Calculated properties

Q: What does r²SCAN give for strontium peroxide (SrO2) (#136)?
A: The computed band gap is 4.09 eV.

Task: estimate the r²SCAN result for PbPtF6 (#166).
Answer: computed band gap 2.43 eV